CH3CH2O adsorbate on ruthenium (0001) with ethylbenzene preadsorbed at an areal density of 1.3 nm⁻², 1.59 nm² cell, PhEt: ethylbenzene by rev-vdW-DF2 (remark: this method missed its lab check on clean surfaces; the clean surface's cell may differ in width) → adsorption energy relative to that on the clean surface (positive = destabilized) 0.18 eV
NH2 adsorbed on (111)-oriented rhodium after prior adsorption of 1.3 C₅H₅ groups per nm², 1.57 nm² cell by r2SCAN+rVV10//rev-vdW-DF2 (remark: the same calculation in rev-vdW-DF2 missed its lab check on clean surfaces; the slab's lower magnetic state isn't used; the clean surface's cell may differ in width) → adsorption energy relative to that on the clean surface (positive = destabilized) 0.09 eV
MoO2Br2 adsorbed on Mo(110) precovered with 7.1 NH per nm², 1.12 nm² cell by RPBE//rev-vdW-DF2 (remark: the same calculation in rev-vdW-DF2 missed its lab check on clean surfaces; the layer rearranges into a higher form than its reference, and a lower one may exist; it may split as it lands; the layer has a lower arrangement that the search missed; the search may have missed a lower arrangement of the layer) → adsorption energy relative to that on the clean surface (positive = destabilized) 0.73 eV
SiHI2_ad on the Si-terminated (112) facet of tetragonal MoSi2 in the presence of 16.9 preadsorbed silicon atoms per nm², 1.24 nm² cell by rev-vdW-DF2 (remark: this method missed its lab check on clean surfaces; the surface itself rearranges; the layer rearranges into a lower form than its reference; an adsorbed state may be short-lived; the layer has a lower arrangement that the search missed) → adsorption energy relative to that on the clean surface (positive = destabilized) -0.02 eV
Ir(MeCp) adsorbed on Ir(111) precovered with 5.0 O per nm², 1.61 nm² cell by RPBE//rev-vdW-DF2 (remark: the same calculation in rev-vdW-DF2 missed its lab check on clean surfaces; the clean surface's cell may differ in width) → adsorption energy relative to that on the clean surface (positive = destabilized) 0.16 eV
AlH(CH3) on Al/Ni-terminated NiAl(110) with 8.5 preadsorbed CO per nm², 0.94 nm² cell by optB88-vdW//rev-vdW-DF2 (remark: the same calculation in rev-vdW-DF2 missed its lab check on clean surfaces; the layer rearranges into a higher form than its reference, and a lower one may exist; it binds differently on the clean surface) → adsorption energy relative to that on the clean surface (positive = destabilized) 0.41 eV